formula, symmetry, theory, average electron effective mass [m_e]
Rb4ICl3, I4/mmm, r2SCAN+rVV10, 0.41
β-K2SO4-type rubidium tetrachlorocobaltate, -, r2SCAN+U+rVV10, 16.00
orthorhombic BaErCuS3, Cmcm, r2SCAN, 0.58
orthorhombic TlCuPu2Se4, Cmcm, r2SCAN+rVV10, 7.90
weberite-type Na2MgCrF7, -, r2SCAN+U, 11.00
CH7CuN9, C2/c, r2SCAN+rVV10, 27.00
monoclinic SrAl2H8, C2/m, r2SCAN, 0.57
BaSr2Ti2O7, I4/mmm, r2SCAN, 0.70
monoclinic Sc2VTe4, Cm, r2SCAN+rVV10, 0.82
triclinic C11H10N2O2S2, P-1, r2SCAN+rVV10, 4.10
monoclinic CsAgBeF4, P2_1/m, r2SCAN, 0.71
monoclinic Ba3Sb2O6, C2/m, r2SCAN, 0.41
Ba4Bi2S, C2/m, r2SCAN+rVV10, 0.41
C16H18RuS2, P-1, r2SCAN+rVV10, 3.50
monoclinic copper selenate (CuSeO4), P2_1/m, r2SCAN, 8.80
monoclinic Na2CrMoO4, P2/m, r2SCAN+U, 1.70
rhombohedral PdTcF6, R-3, r2SCAN, 8.10
monoclinic Tl3BrF2, P2_1/m, r2SCAN+rVV10, 0.68
tetragonal bismuth oxyiodide, P4/nmm, r2SCAN+rVV10, 0.31
monoclinic SrSnGeO5, C2/c, r2SCAN, 0.36
anti-Ruddlesden-Popper Sr4P2O, -, r2SCAN+rVV10, 0.33
tetragonal Fr2KMnF6, I4/mmm, r2SCAN+U, 6.70
rhombohedral LiCeTeSe, R3m, r2SCAN+rVV10, 2.70
cubic MgHg3S4, P-43m, r2SCAN+rVV10, 0.12
monoclinic Rb3InOS2, C2/m, r2SCAN+rVV10, 0.37
tetragonal K2AsOF5, I4mm, r2SCAN, 0.84
monoclinic Na3CePu2Se6, C2/m, r2SCAN+rVV10, 24.00
orthorhombic UMo2O8, Pban, r2SCAN+U, 4.20
rhombohedral CdCoF6, R-3, r2SCAN+U, 33.00
Cu2HgSiTe2Se2, C2, r2SCAN+rVV10, 0.08
tetragonal AgCuPO4, I-4, r2SCAN, 4.00
monoclinic Sr2CaMoO6, C2/m, r2SCAN, 1.20